Computed values

| Crystal | Symmetry | System | Functional | Remark | Fermi-contact hyperfine coupling a for silicon-29 [MHz] | ²⁹Si anisotropic HFCC A_aniso (A∥ = A_iso + 2A_aniso) [MHz] |
|---|---|---|---|---|---|---|
| diamond cubic Si | Fd-3m | As on Si's site next to S on Si's site, charge 0, spin 1/2, about Cs symmetry, nucleus: Si with 4 Si at 2.35 to 2.36 Å, 3.84 Å from the atom with the most spin, mean of 2 alike | r2SCAN on HSE06 geometries | the cell is far too small for this state; the isotropic part lacks core polarization | -19.0 | -0.75 |
| 4H-silicon carbide | - | magnesium dopant on a silicon site paired with a sulfur dopant on a carbon site, 4H polytype, charge +1, spin 1/2, on the quasi-cubic site of C and the quasi-cubic site of Si, about C1 symmetry, nucleus: Si with 4 C at 1.85 to 1.89 Å, 1.85 Å from the atom with the most spin | r2SCAN on HSE06 geometries | the isotropic part lacks core polarization | 26.5 | -1.41 |